Compound & Symmetry & Case & Theory & Near-Fermi-level density of states (DOS, window half-width ≈ 0.4 eV) [states/eV per atom] \\
\hline
hexagonal Au$_4$Ag$_7$ & P$\bar{6}$m2, #187 & $\mathrm{Pt_{Au}}$ defect (11-fold site), 1 in every 16 substituted & MS-B86bl & 0.284 \\
Mg3Pt2Au & P4/mmm & neutral Pt vacancy, 54-atom cell & rev-vdW-DF2 & 0.267 \\